Simulation summary

HSEsol run on tetragonal Sc(SH)S (I41md, no. 109) finished: calculated E_gap = 2.85 eV
r²SCAN run on Y2TiSb4F30 (C2/m) finished: volume = 14.5 Å3/atom
r²SCAN run on tetragonal intermetallic HfIr5Ga2 (P4/mmm, no. 123) finished: bulk elastic modulus = 274 GPa
r2SCAN+rVV10 run on InTe2Se (P21/m) finished: E_form = -0.29 eV per atom
r²SCAN run on tetragonal Ni3Ir2P3 (nickel iridium phosphide) (I4/mmm, no. 139) finished: calculated density = 9.74 g/cm^3, E_hull (compound itself excluded from the hull) = 79 meV atom⁻¹, crystal binding energy relative to isolated atoms = 5.28 eV per atom, total density of states (TDOS) at EF = 0.48 per eV per atom
r2SCAN+rVV10 run on tetragonal AgCdBeBS4 (I-4, no. 82) finished: bulk elastic modulus = 88 GPa
r²SCAN run on cubic intermetallic Hf2MnIr (Fm-3m, no. 225) finished: bulk elastic modulus = 203 GPa
HSE06 run on orthorhombic Mn2SiO5 (Pnnm, no. 58) finished: calculated E_gap = 2.95 eV